Computed values

ωB97M-V/SMD//B3LYP-D4 with no outer waters predicts that [Sr(C4H5O6)(H2O)7]⁺(aq) (dodecahedral, singlet, ligand bound by 1 carboxyl O, protonated at alcohol O ×2 and carboxyl O; ligand, in any protonation state: L-tartrate) has an intrinsic atomic orbital partial charge on strontium of 1.78 e, a q_IAO(L-tartrate) of -0.84 e, an average IAO charge per water ligand of 0.01 e and a charge of the most positive hydrogen atom in the intrinsic atomic orbital basis of 0.424 e.